Simulation summary

CdSiP<sub>2</sub> in P-4m2 | HSE06 | calculated energy band gap: 1.21 eV [measured: CdSiP2 (chalcopyrite, I-42d): band gap = 2.2 eV (0 K)]
NbSe in P63/mmc, on the lattice of NbS | r²SCAN | bulk modulus B<sub>0</sub>: 276 GPa
YbPt<sub>3</sub>B<sub>2</sub> in P6/mmm | r2SCAN-L | atomic volume: 14.0 Å³ per atom
Ta2Mn3Al in Cmmm, +2.4% biaxial strain in the (001) plane | PBEsol | total magnetic moment per atom: 0.30 μ_B/atom
TaCdCu in P4/nmm | PET-OMat-S (machine-learned potential) | elastic constant C<sub>11</sub>: 179.7 GPa | elastic constant C<sub>12</sub>: 86.44 GPa | elastic constant C<sub>13</sub>: 75.59 GPa | elastic constant C<sub>33</sub>: 124.0 GPa | elastic constant C<sub>44</sub>: 32.95 GPa
MoPt<sub>2</sub>Se<sub>4</sub>Te<sub>2</sub> in Cm | rev-vdW-DF2 | heat of formation: -0.28 eV atom⁻¹
Ti<sub>3</sub>Mo<sub>5</sub> in Im-3m, constrained to the V<sub>3</sub>Mo<sub>5</sub> lattice | PBEsol | bulk modulus B<sub>0</sub>: 262 GPa
Cu<sub>3</sub>In<sub>4</sub>Sn in P4mm | optB88-vdW | heat of formation: 0.15 eV atom⁻¹
K<sub>4</sub>IrS<sub>4</sub> in C2/m | r²SCAN (remark: not the ground state) | longitudinal wave velocity of the polycrystalline aggregate: 3.465 km/s | v<sub>t</sub> (polycrystal): 1.883 km/s | Debye temperature (elastic): 204.0 K
ordered Mo<sub>2.5</sub>W<sub>0.5</sub>Ru<sub>2</sub> in P4/mmm | r²SCAN | atomic volume: 15.0 Å³ per atom
NaBiW<sub>2</sub>Se<sub>8</sub> in C2/m | mTASK | calculated minimum direct band gap: 0.467 eV
CaPbZn2O2S2 in P3m1 | vdW-DF3-opt2 | atomic volume: 18.2 Å³ per atom
Cr<sub>3</sub>Hf<sub>2</sub>Ta<sub>3</sub>C<sub>8</sub> in P2/m, +4.5% [001] uniaxial strain | PET-OMat-S (machine-learned potential) | atomic volume: 10.9 Å³ per atom
tetragonal CaTiO<sub>3</sub> in I4/mcm | G0W0+BSE | binding energy of the lowest zero-momentum exciton: 0.490 eV | refractive index at λ = 589 nm from the Bethe–Salpeter equation: 2.353 [measured: CaTiO3 (perovskite, optically isometric): refractive index = 2.38 (at 589 nm, stabilised by a few per cent calcium aluminate in solid solution)]
Na<sub>2</sub>LiAsSe<sub>4</sub> in I-4 | PET-OMat-S (machine-learned potential) (remark: without LO-TO splitting) | top zone-centre optical mode: 363 cm^-1
ordered Ni<sub>3</sub>Sn<sub>0.25</sub>Si<sub>0.75</sub> in P4/mmm | SevenNet-0 (machine-learned potential) | elastic constant C<sub>44</sub>: 68.18 GPa | ν<sub>VRH</sub>: 0.362 | longitudinal wave velocity of the polycrystalline aggregate: 5.646 km/s | v<sub>t</sub> (polycrystal): 2.626 km/s | Debye temperature (elastic): 392.7 K
LaPtSbO<sub>6</sub> in P-31c | PBEsol | total energy with respect to the P312-ordered phase: -0.176 meV per atom
Cu<sub>2</sub>AuIn<sub>4</sub> in C2/m | AM05 | electronic DOS in a window of about ±0.2 eV centered on the Fermi energy: 0.370 states/eV per atom
Cr<sub>3</sub>GeP in Cmcm | PBEsol | heat of formation: -0.07 eV atom⁻¹
Rh<sub>3</sub>PtCu<sub>4</sub> in P2/m | MACE-MPA-0 (machine-learned potential) | Hill-averaged shear modulus G<sub>H</sub>: 80.37 GPa | Hill-averaged Young's modulus: 210.7 GPa | ν<sub>VRH</sub>: 0.310 | longitudinal wave velocity of the polycrystalline aggregate: 5.000 km/s | v<sub>t</sub> (polycrystal): 2.621 km/s | Debye temperature (elastic): 367.0 K
Ca<sub>2</sub>Ni<sub>6</sub>SiC in R-3m | r²SCAN | electronic DOS in a window of about ±0.2 eV centered on the Fermi energy: 0.459 states/eV per atom
CdZn2Te3 in P3m1 | PBEsol | calculated energy band gap: 0.81 eV
FePt<sub>3</sub>Cu<sub>2</sub> in P4/mmm | HSE12s | calculated energy band gap: 0.00 eV
InAl<sub>5</sub>P<sub>2</sub>As<sub>4</sub> in P3m1 | PET-OMAD-S (machine-learned potential) | heat of formation: -0.41 eV atom⁻¹